1. cubic HfC in #225, Sn-on-Hf substitution, chemical-potential range limited by precipitation of the pure elements or by vacancies forming spontaneously, without other compounds as competing phases: RPBE on r²SCAN geometries (remark: not checked against measurements) solution energy (Hf-rich, Sn from bulk Sn) 5.06 eV, solution energy (C-rich, Sn from bulk Sn) 3.94 eV